Crystal  Symmetry  Theory  Volume per atom [A^3/atom]
Ba-Pd-Bi compound BaPdBi2  No. 129  DFT (r2SCAN)  32.1